1. ordered Mg₀.₅Cd₀.₅ (No. 227): PET-OMat-S (machine-learned potential) (remark: without LO-TO splitting) maximum zone-center phonon frequency (no LO-TO splitting) 208 cm⁻¹
2. NbSnH₄ (No. 166): PET-OMat-S (machine-learned potential) incompressibility 90 GPa
3. Pb₃GeSn₂ (No. 44): SevenNet-0 (machine-learned potential) (remark: doubtful: it relaxed to a cell whose proportions differ from the given one's by over 8%) incompressibility 31 GPa
4. ordered GeS₀.₅Te₀.₅ (No. 8), (100) biaxial strain, ε = -2%: GLLB-SC hole conductivity effective mass (directional harmonic mean) 0.316 m_e